PBEsol ΔSCF on r2SCAN geometries predicts that Cl on O's site next to Sc on Zr's site in monoclinic ZrO2 (P21/c) (charge 0, on the O site with 3 Zr at 2.05 to 2.16 Å, atom: Cl with 1 Sc at 2.39 Å, 4 Zr at 2.43 to 3.30 Å and 8 O at 2.67 to 3.00 Å, part of the defect) (remark: such values missed their lab check, which had only other elements) has a Cl 2p core-level binding energy shift relative to substitutional Cl on the O site in charge state +1 of -0.33 eV.
r2SCAN ΔSCF gives a zinc dopant on a gallium site neighboring a chlorine dopant on an oxygen site (ZnGa–ClO) in β-Ga2O3 (charge 0, on the O site with 3 Ga at 1.84 to 1.94 Å and the Ga site with 4 O at 1.84 to 1.87 Å, atom: Cl with 2 Ga at 2.34 to 2.35 Å, 1 Zn at 2.35 Å and 5 O at 2.87 to 2.90 Å, part of the defect) (remark: such values missed their lab check, which had only other elements) a Cl 2p core-level binding energy shift relative to substitutional Cl on the O site in charge state +1 of -0.74 eV, an initial-state contribution to the Cl 2p core-level shift relative to substitutional Cl on the O site in charge state +1 of -0.74 eV and a final-state contribution to the Cl 2p core-level shift relative to Cl on the O site in charge state +1 of 0.00 eV.